Computed values

C12H36Cl12O6S6Tc3 [P-1], at 3 GPa
functional: DD-RSH-CAM
calculated band gap: 5.0 eV